DFT results

Q: What does detailed balance with unit sticking on rev-vdW-DF2 give for SiF4 adsorbed on Si-terminated Mo3Si(110) (remark: this method missed its lab check on binding energies)?
A: The log10 of the desorption rate constant in s⁻¹ at 200 °C is 13.1, the log10 of the desorption rate constant in s⁻¹ at 300 °C is 13.2 and the log10 of the desorption rate constant in s⁻¹ at 400 °C is 13.4.

Task: estimate the detailed balance with unit sticking on r2SCAN+rVV10//rev-vdW-DF2 result for H2 adsorbed on Si-terminated tetragonal MoSi2(112) (remark: the same calculation in rev-vdW-DF2 missed its lab check on binding energies).
Answer: log10 of the desorption rate constant in s⁻¹ at 200 °C 11.5, log10 of the desorption rate constant in s⁻¹ at 300 °C 11.5 and log10 of the desorption rate constant in s⁻¹ at 400 °C 11.4

Task: estimate the detailed balance with unit sticking on optB88-vdW//rev-vdW-DF2 result for CHCCCH/Mo(321) (remark: the same calculation in rev-vdW-DF2 missed its lab check on binding energies).
Answer: log10 of the desorption rate constant in s⁻¹ at 200 °C -39.1, log10 of the desorption rate constant in s⁻¹ at 300 °C -29.1 and log10 of the desorption rate constant in s⁻¹ at 400 °C -22.1

Task: estimate the detailed balance with unit sticking on optB88-vdW//rev-vdW-DF2 result for adsorbed NH3 on the Al-terminated γ-TiAl(110) surface (remark: the same calculation in rev-vdW-DF2 missed its lab check on binding energies).
Answer: log10 of the desorption rate constant in s⁻¹ at 200 °C 6.6, log10 of the desorption rate constant in s⁻¹ at 300 °C 8.0 and log10 of the desorption rate constant in s⁻¹ at 400 °C 9.0

Q: What does detailed balance with unit sticking on rev-vdW-DF2 give for SiH3CH2CHCH2 adsorbed on the (010) surface of NiSi with mixed Ni/Si termination (lattice parameters b < a < c) (remark: this method missed its lab check on binding energies)?
A: The log10 of the desorption rate constant in s⁻¹ at 200 °C is -8.5, the log10 of the desorption rate constant in s⁻¹ at 300 °C is -3.5 and the log10 of the desorption rate constant in s⁻¹ at 400 °C is 0.0.

Q: What does detailed balance with unit sticking on r2SCAN+rVV10//rev-vdW-DF2 give for surface-bound SiCl3CH3 on silicon-terminated tetragonal WSi2(112) (remark: the same calculation in rev-vdW-DF2 missed its lab check on binding energies)?
A: The log10 of the desorption rate constant in s⁻¹ at 200 °C is 11.8, the log10 of the desorption rate constant in s⁻¹ at 300 °C is 12.5 and the log10 of the desorption rate constant in s⁻¹ at 400 °C is 12.9.

Task: estimate the detailed balance with unit sticking on optB88-vdW//rev-vdW-DF2 result for HBr/Al3Ta(110) (Al-terminated) (remark: the same calculation in rev-vdW-DF2 missed its lab check on binding energies).
Answer: log10 of the desorption rate constant in s⁻¹ at 200 °C 10.8, log10 of the desorption rate constant in s⁻¹ at 300 °C 11.3 and log10 of the desorption rate constant in s⁻¹ at 400 °C 11.6

Task: estimate the detailed balance with unit sticking on optB88-vdW//rev-vdW-DF2 result for SiF2/W(110) (remark: the same calculation in rev-vdW-DF2 missed its lab check on binding energies).
Answer: log10 of the desorption rate constant in s⁻¹ at 200 °C -8.0, log10 of the desorption rate constant in s⁻¹ at 300 °C -3.7 and log10 of the desorption rate constant in s⁻¹ at 400 °C -0.7